Calculations on Ba2LuInS5 (Cmc21) with r2SCAN+rVV10 yield a centroid of the occupied In 5s PDOS (E_VBM = 0) of -6.22 eV, an In 5p orbital occupancy per atom of 1.6, a S 3p orbital occupancy per atom of 5.0 and a centroid of the occupied S 3p PDOS (E_VBM = 0) of -1.58 eV.
Calculations on BaLaMg6 (Amm2, orthorhombic) with r2SCAN yield an average volume of barium atoms by Bader partitioning of 31.7 Å^3, an average volume of lanthanum atoms by Bader partitioning of 32.8 Å^3 and an average volume of magnesium atoms by Bader partitioning of 29.3 Å^3.
With r2SCAN, we obtain for CaCu4Au8 (I4/mmm, tetragonal) an ε″ (interband, 0.5 eV) of 118, an ε″ (interband, 0.75 eV) of 85, an ε″ (interband, 1 eV) of 48, an ε″ (interband, 1.25 eV) of 25, an ε″ (interband, 1.5 eV) of 16 and an ε″ (interband, 2 eV) of 8.9.
Calculations on Y5Ga3 (P63/mcm) with r2SCAN yield a DOS at the Fermi level of 0.89 per eV per atom.
With r2SCAN, we obtain for BaPd4Pt (Cmmm) a CIELAB lightness L* of 80, an a* of 1, a yellowness (b*) of 1 and a CIELAB chroma of 1.
Calculations on Fe2IrPt (P4/mmm, tetragonal) with r2SCAN yield a Fe 3d orbital occupancy per atom of 6.5, an EF-referenced center of mass of the occupied Fe 3d partial DOS of -3.76 eV, an Ir 5d orbital occupancy per atom of 8.1, an EF-referenced center of mass of the occupied Ir 5d partial DOS of -3.51 eV, a Pt 5d orbital occupancy per atom of 9.0 and an EF-referenced center of mass of the occupied Pt 5d partial DOS of -3.95 eV.
Calculations on La5RhGe2 (Pbam, orthorhombic) with r2SCAN (remark: metallic, and in good metals electrons carry most of the heat) yield a Pugh's ratio B/G of 2.45, a longitudinal acoustic velocity of 3.49 km/s, a speed of sound (transverse waves) of 1.80 km/s, a mean sound velocity vm of 2.01 km/s, a Debye temp. of 194 K and a minimum lattice thermal conductivity of 0.42 W/m-K.
Calculations on Pd2SnTe3 (P-3m1, trigonal) with r2SCAN+rVV10 yield a CIELAB lightness L* of 86, an a* of 0.00, a yellowness (b*) of 3 and a CIELAB chroma of 3.
With r2SCAN, we obtain for Ca2MgZnN (P4/mmm, tetragonal) a plasma frequency of 3.21 eV, a root-mean-square Fermi velocity of 4.53 ×10⁵ m/s, a ρ0λ product of 23.6 ×10⁻¹⁶ Ω m², a minimum plasma frequency of 2.77 eV, a maximum plasma frequency of 3.95 eV and a resistivity–mean free path product along the best axis of 15.5 ×10⁻¹⁶ Ω m².
Calculations on PrAg2Si2 (I4/mmm, tetragonal) with r2SCAN yield an average Bader charge of Pr of 1.57 e, an average Bader charge of Ag of -0.36 e and an average Bader charge of Si of -0.42 e.
Calculations on ZrMo2 (P63/mmc, hexagonal) with r2SCAN yield a Zr 4d PDOS at EF (states/eV/Zr atom) of 0.32 and a Mo 4d PDOS at EF (states/eV/Mo atom) of 0.51.
With r2SCAN, we obtain for Ca3BN3 (P4/mmm, tetragonal) a bulk modulus B0 of 88 GPa.
With r2SCAN, we obtain for Y3AgIn3Ge2 (P-62m, hexagonal) a ratio of absorption cross-section to particle volume for a small sphere suspended in water at wavelengths of 400 to 700 nm of 12 μm²/μm³ and a ratio of absorption cross-section to particle volume for a small sphere suspended in water at wavelengths of 700 to 1350 nm of 4.8 μm²/μm³.
Calculations on Ni5SnP (P4/mmm, tetragonal) with r2SCAN yield an E_f of -0.35 eV/atom.
With r2SCAN, we obtain for Zr2MnFe3 (R-3m) a worst-axis ρ0λ of 24.1 ×10⁻¹⁶ Ω m² and a spin polarisation of the current of 36 %.
With r2SCAN+U shifted to the HSE06 gap, we obtain for Na2CoCl2F2 (C2/m, monoclinic) a threshold energy for direct absorption of 1 per micrometer of 5.76 eV, a computed excess of the optical onset over the energy gap of 1.06 eV, a threshold energy for direct absorption of 10 per micrometer of 5.83 eV, an α_direct at λ = 589 nm of 0.00 per μm and a theoretical maximum power conversion efficiency of a 0.5 μm thick solar cell from direct absorption of 0.0 %.